First-principles data

IrCl adsorbed on the I-precovered (3.9 nm⁻²), Al/Ir-terminated IrAl(110) surface, cell cross-section 1.02 nm^2; RPBE//rev-vdW-DF2 (remark: the same calculation in rev-vdW-DF2 missed its lab check on clean surfaces); formation energy (against Ir(s), HCl(g) and H2(g)) 0.96 eV; change in adsorption energy from the clean surface (positive if weaker) 0.75 eV
interstitial H near the interface of Al2SiO5 on GaN(0001), 2.3 Å into the amorphous Al2SiO5 from interface 2, the N face, (000-1), of GaN against Al2SiO5, bonded to 2 O at charge +1, bonded to 1 Al at charge -1, Fermi level at the VBM of GaN, against H2 molecules; HISS (remark: one site in one model; not checked against measurements); formation energy (charge +1) -2.57 eV; formation energy (charge -1) 3.56 eV
atomic H adsorbed on Si-terminated TaSi2(10-12) precovered with 11.8 Si per nm², 1.53 nm² cell; RPBE//rev-vdW-DF2 (remark: the same calculation in rev-vdW-DF2 missed its lab check on clean surfaces); formation energy (against H2(g)) -0.51 eV; change in adsorption energy from the clean surface (positive if weaker) -0.29 eV
atomic H adsorbed on Ni/Si-terminated NiSi(111) precovered with 1.9 (EtCp) per nm², cell cross-section 1.54 nm^2; r²SCAN+rVV10//rev-vdW-DF2 (remark: the same calculation in rev-vdW-DF2 missed its lab check on clean surfaces); formation energy (against H2(g)) -0.73 eV